Within ωB97M-V//r2SCAN+rVV10, CoCp2 adsorbed on dried amorphous SiO2, with strained, exposed Si and 1.4 free OH per nm² (coverage 0.69 per nm², intact) (remark: the same calculation in r2SCAN+rVV10 missed its lab check; one small patch, and a learned potential made the glass; the surface is metastable, as it has a lower form) is found to have an adsorption energy E_ads (negative = exothermic) of -0.73 eV.

Within RPBE-D3//r2SCAN+rVV10, BH3 adsorbed on Si(111), with one H on each top Si atom (coverage 0.87 per nm², intact) (remark: not checked against measurements; counts from the monomer, though the vapour can be largely dimers) is found to have an adsorption energy E_ads (negative = exothermic) of -0.76 eV.